Simulation summary

At the MACE-MPA-0 (machine-learned potential) level, ordered YGa₁.₅Al₁.₅ in R3̄m shows a formation energy of -0.49 eV/atom.